formula & space group & experimental value & functional & calculated band gap [eV] \\
\hline
Sc₃Ge₄ & Cmcm, no. 63 & - & r²SCAN & 0.0 \\
CaHf(BO3)2 & R-3 & - & DD-RSH-CAM with spin-orbit coupling & 9.2 \\
Ga₃AlN₄ & Pm, no. 6 & Al0.25Ga0.75N (alloy, amorphous): optical gap 4.1 eV (film, from transmission cutoff near 300 nm, UV-visible transmission) & DD-RSH-CAM with spin-orbit coupling & 4.2 \\
Al₁₆Si₈TeSe₇ & I-4, no. 82 & - & r²SCANh & 1.8 \\